Calculated properties

Nb2MoO8 (Cmm2) (+3% biaxial strain in the (001) plane) was studied in DFT-r2SCAN (remark: doubtful: two programs disagree under PBEsol), where its total energy per atom referenced to zero strain equals 35.81 meV/atom. Al2InAs3 (Cmc2_1) (-0.75% uniaxial strain along [001]) was studied in DFT-PBEsol, where its total energy per atom referenced to zero strain equals 0.556 meV/atom and its uniaxial normal stress (compression negative) equals -0.907 GPa. Sr2NiAuAl4 (Amm2) (-3% biaxial strain in the (001) plane, other dimensions held) was studied in DFT-r2SCAN (remark: doubtful), where its total energy per atom referenced to zero strain equals 22.88 meV/atom. Within MACE-MPA-0 (machine-learned potential), LiSc2OsO6 (P2_1/c) (+0.5% biaxial strain in the (001) plane) is found to have a total energy per atom referenced to zero strain of 0.364 meV/atom and a mean biaxial stress (tension positive) of 0.969 GPa.